Within DFT-PBE, rhombohedral AlGa2InO6 [R3, no. 146] (remark: doubtful: it includes the strain energy of another functional's geometry) is found to have an InGaO3–AlGaO3 mixing energy (R-3 endmembers as reference) of 28.59 meV/atom.